GeHfO3 [P21/m, #11] by DFT-PBEsol -> lowest optical phonon at the zone centre (negative if imaginary) 73.26 cm⁻¹, mean electronic relative permittivity 5.368, mean lattice thermal conductivity at 300 K 4.440 W/(m K), mean lattice thermal conductivity at 300 K with a single isotope of each element 4.452 W/(m K), long-wavelength refractive index (mean over directions) 2.317
AuSbO4 [C2/c, #15] by PET-OMAD-S (machine-learned potential) -> lowest optical phonon at the zone centre (negative if imaginary) 88.87 cm⁻¹, mean lattice thermal conductivity at 300 K 11.75 W/(m K), mean lattice thermal conductivity at 300 K with a single isotope of each element 11.77 W/(m K)